Crystal & Symmetry & System & Method & Remark & Result \\
\hline
GeP2 & Pa-3 & at a pressure of 4 GPa & HSE06 & - & density of states within about 0.4 eV of the Fermi level 0.157 states/eV per atom \\
RbBe4As3 & P4/mmm & - & mBJ & - & hole mass (harmonic mean over directions) 0.337 m_e \\
HgHfBr6 & R-3 & - & r²SCAN0 & - & computed smallest direct gap 3.476 eV \\
BaGa & R-3m & uniaxially strained by +3% along [11-20], zero transverse strain & r²SCAN+D3(BJ) & - & computed band gap 0.00 eV \\
Ta4SnC2As & P-6m2 & - & MACE-MPA-0 (machine-learned potential) & - & elastic constant C44 105.5 GPa; Poisson's ratio (Hill average) 0.296; longitudinal speed of sound in a polycrystal 5.179 km/s; transverse speed of sound in a polycrystal 2.790 km/s; elastic Debye temperature 376.0 K \\
ZrNbN2 & P4/mmm & - & HSE06 & without LO-TO splitting & top optical phonon 537 cm⁻¹ \\
KNaC2N2 & Pmc21 & - & r²SCAN & - & volume 31.7 Å³ per atom \\
Mg2ZnCdS4 & I-4 & - & PET-MAD-S 1.6 (machine-learned potential) & - & elastic Debye temperature 310.3 K \\
In2Ga2AsSb3 & Cm & at 3 GPa & r²SCAN & - & lattice constant a 14.38 Å; lattice constant b 4.330 Å; lattice constant c 7.501 Å; density 5.842 g/cm³; mean distance to the nearest neighbour 2.566 Å; mean distance from the As site to its 4 nearest neighbours 2.560 Å \\
WPdNi4 & F-43m & - & MS-PBEl & - & volume 11.7 Å³ per atom \\
Ti4TaV3Mn2 & Amm2 & - & HSE06 & - & energy of formation 0.25 eV per atom \\
Sc2AuIn & P4/mmm & at a pressure of 0.5 GPa & HSE06 & - & computed band gap 0.00 eV \\
ZrMoSi6 & P4/mmm & lattice fixed to that of ZrMoAl6 & BEEF-vdW & - & net moment 0.06 μB per atom \\
YCo2SiP & I4mm & - & SevenNet-l3i5 (machine-learned potential) & - & elastic constant C44 71.66 GPa; Poisson's ratio (Hill average) 0.300; longitudinal speed of sound in a polycrystal 6.114 km/s; transverse speed of sound in a polycrystal 3.268 km/s; elastic Debye temperature 447.6 K \\
Ba3P2 & P-3m1 & - & LDA & - & computed band gap 0.41 eV \\
BeCuInSe3 & Cm & - & GGA-PBEsol & - & volume 21.5 Å³ per atom \\